Simulation summary

ordered Hf$_{0.5}$Zr$_{0.5}$O$_2$ (Pc, no. 7), point defect Ta$_{\mathrm{Hf}}$, polar orthorhombic phase, Hf and Zr in alternate (001) planes, charge -2, spin 1/2, about C1 symmetry, nucleus: Ta with 6 O at 2.06 to 2.36 Å, part of the defect and with the most spin by DD-PBE0 on HSE06 geometries (remark: transition-metal guests' couplings missed their lab check; this charge is never the stable one; much of the isotropic part may be the PAW potential's error; the PAW potential made test molecules' isotropic parts too large; the orbital term is left out, and may be large; the isotropic part lacks core polarization) => isotropic hyperfine interaction parameter for tantalum-181 -258 MHz